First-principles data

Calculations on As substituting for Te (site 5 of 5) in Hf3STe5 (space group P3m1) (1 in 20) with r2SCAN+D3(BJ) yield a density of states within about 0.4 eV of the Fermi level of 0.196 states/eV per atom.

With DFT (PBEsol), we obtain for Zr2Ge (space group No. 129) a bulk modulus of 125 GPa.